DFT results

According to DFT-HSE06, a (311)-oriented fluorite calcium difluoride surface (16.3 Å film) has a surface energy per unit area of 0.97 J/m². Experiment gives CaF2 (fluorite, Fm-3m) a surface energy of 0.45 J/m² (controlled cleavage). According to DFT (LDA), the (110) surface of Ba2Ta2O7 (space group C2/m) (18.6 Å film) (remark: doubtful: it includes the strain energy of another functional's geometry) has a surface energy per unit area of 0.56 J/m². At the DFT-PBEsol level, a (100)-oriented orthorhombic LaPdSn₂ surface (space group Cmcm) (4.5 Å film) shows a surface energy per unit area of 0.96 J/m². At the DFT-r2SCAN level, the (100) surface of CaFeCoC2 (space group I-4m2) (6.8 Å film) shows a surface energy per unit area of 2.14 J/m². According to SOGGA, the (110) surface of Al2GeSe (space group I-42d) (4.1 Å film) (remark: doubtful: it includes the strain energy of another functional's geometry) has a surface energy per unit area of 0.59 J/m². At the HSEsol level, a (100)-oriented monoclinic VPd₂NiGe₂ surface (space group P2₁/m) (18.6 Å film) (remark: doubtful: it includes the strain energy of another functional's geometry) shows a surface energy per unit area of 1.12 J/m². According to r²SCAN+D3(BJ), the (100) surface of Sr3SiCl2 (space group Immm) (12.2 Å film) has a surface energy per unit area of 0.55 J/m². According to DFT-r2SCAN, a (110)-oriented orthorhombic Ca₃In₃Sn₂ surface (space group Cmcm) (8.7 Å film) has a surface energy per unit area of 0.75 J/m². At the DFT-r2SCAN level, a (112̄0)-oriented trigonal CsInVCl₆ surface (space group P312) (6.5 Å film) (remark: not the ground state) shows a surface energy per unit area of 0.24 J/m². At the r²SCAN+SOC level, a (101)-oriented tetragonal Ti₄TaAl₅ surface (space group P4/mmm) (8.3 Å film) (remark: doubtful: it includes the strain energy of another functional's geometry) shows a surface energy per unit area of 2.21 J/m². According to DFT-PBEsol, a (100)-oriented tetragonal HfCo₂Al₅ surface (space group I4/mmm) (9.8 Å film) has a surface energy per unit area of 2.21 J/m². According to DFT-HSE06, the (0001) surface of MgAg3 (space group P63/mmc) (4.7 Å film) (remark: doubtful: it includes the strain energy of another functional's geometry) has a surface energy per unit area of 0.77 J/m².